With revTPSS, we obtain for Ge on the N site (site 2 of 4) in α-Si₃N₄ [P31c] (1 in 16) (remark: doubtful: the moment doesn't fit the electron count, so bands are partly filled on this k-mesh) a total spin moment per cell of 0.500 μB and a highest spin moment of any atom of 0.158 μB. With PBE, we obtain for a neutral Ba vacancy in rock-salt BaS [Fm-3m] (32-atom cell, Ba-rich) a formation enthalpy of 7.02 eV. Calculations on BiSbSeTe2 [R3m] with LDA yield a B0 of 46 GPa. With PBE, we obtain for the marcasite-type OsP₂(010) surface [Pnnm] (14.7 Å film) a calculated bandgap energy of 0.54 eV. Experiment gives bulk OsP2 (C18, Pnnm) a band gap of 1.2 eV.